First-principles data

Pd4Ag2MgZn intermetallic (space group P4/mmm) by optB86b-vdW => computed VBM–CBM gap 0.00 eV
Ti2W3Ni intermetallic (space group C2), at 6 GPa by MACE-MPA-0 (machine-learned potential) (remark: doubtful) => average volume per atom 15.1 Å³/atom
Ga2CuPSe2 (space group I-4m2) by DFT (PBEsol) => elastic-constant Debye temperature T_D 317.6 K
TiRu4In intermetallic (space group F-43m) by hybrid DFT (HSE06) (remark: without LO-TO splitting) => highest phonon wavenumber at q = 0 (without LO–TO splitting) 322 cm⁻¹